First-principles data

Task: estimate the GGA-PBEsol result for orthorhombic Cu$_{4}$Zn$_{2}$AlGa$_{3}$ (space group Pmm2, No. 25).
Answer: density of states within about 0.4 eV of the Fermi level 0.263 states/eV per atom and energy of mixing from Cu2ZnAl2 and Cu2ZnGa2 in the Pmmn structure 0.964 meV/atom

Task: estimate the HSE result for a neutral Zn vacancy defect (site 3 of 3) in monoclinic MgAu$_{6}$Zn$_{5}$ (space group C2/m, No. 12) (24-atom simulation cell) (remark: doubtful).
Answer: density of states within about 0.4 eV of the Fermi level 0.210 states/eV per atom

Q: What does r²SCAN give for hexagonal Y$_{2}$Zn$_{6}$Ge$_{3}$ (space group P$\bar{6}$2m, No. 189)?
A: The density of states within about 0.4 eV of the Fermi level is 0.160 states/eV per atom.

Q: What does MS-B86bl give for hexagonal Ba$_{5}$Ga$_{2}$Al$_{3}$Sn (space group P$\bar{6}$m2, No. 187)?
A: The density of states within about 0.4 eV of the Fermi level is 0.404 states/eV per atom.

Task: estimate the r²SCAN result for Y2Rh3GaGe4 (space group P-4m2).
Answer: density of states within about 0.4 eV of the Fermi level 0.448 states/eV per atom

Task: estimate the GAM result for Ba6AgN (space group R-3, no. 148).
Answer: density of states within about 0.4 eV of the Fermi level 1.133 states/eV per atom

Task: estimate the mBEEF result for a neutral Pt-on-Ge antisite in tetragonal CaCuPtGe$_{2}$ (space group I$\bar{4}$m2, No. 119) (25-atom simulation cell).
Answer: density of states within about 0.4 eV of the Fermi level 0.417 states/eV per atom

Task: estimate the r²SCAN result for monoclinic Ga$_{2}$Al$_{2}$PSb$_{3}$ (space group Cm, No. 8).
Answer: density of states within about 0.4 eV of the Fermi level 0.048 states/eV per atom

Q: What does HSE give for a Bi-for-Sn substitution (site 1 of 3) in monoclinic LaPtSn$_{2}$ (space group P2$_{1}$/m, No. 11) (1/16 substitution)?
A: The density of states within about 0.4 eV of the Fermi level is 0.282 states/eV per atom.

Q: What does AM05 give for HfTiTa2Si2 (space group Fmm2)?
A: The density of states within about 0.4 eV of the Fermi level is 0.541 states/eV per atom.

Task: estimate the WC result for monoclinic Y$_{8}$CoAg$_{2}$ (space group C2/m, No. 12).
Answer: density of states within about 0.4 eV of the Fermi level 0.978 states/eV per atom

Task: estimate the LDA result for a Sn-for-Ga substitution in tetragonal TaV$_{2}$Ga (space group P4/mmm, No. 123) (with 12.5% tin).
Answer: density of states within about 0.4 eV of the Fermi level 0.894 states/eV per atom

Task: estimate the GGA-PBEsol result for a neutral Ru-on-Al antisite (next to 6 Al, 2 Cu and 6 Ru) in orthorhombic NbRu$_{4}$CuAl$_{4}$ (space group Amm2, No. 38) (40-atom simulation cell).
Answer: density of states within about 0.4 eV of the Fermi level 0.391 states/eV per atom

Q: What does GGA-PBEsol give for a neutral C vacancy defect (next to 1 Mo and 3 Si) in rhombohedral Ti$_{2}$Si$_{2}$MoC$_{5}$ (space group R3m, No. 160) (40-atom simulation cell)?
A: The density of states within about 0.4 eV of the Fermi level is 0.322 states/eV per atom.

Task: estimate the GGA-PBEsol result for a Sn-for-Ta substitution in CuAl2-type Ta$_{2}$Ni (space group I4/mcm, No. 140) (1/16 substitution).
Answer: density of states within about 0.4 eV of the Fermi level 0.883 states/eV per atom

Q: What does HSE give for a neutral Rh vacancy defect (site 1 of 2) in orthorhombic BaRh$_{3}$Ge$_{2}$ (space group Imma, No. 74) (36-atom simulation cell)?
A: The density of states within about 0.4 eV of the Fermi level is 0.291 states/eV per atom.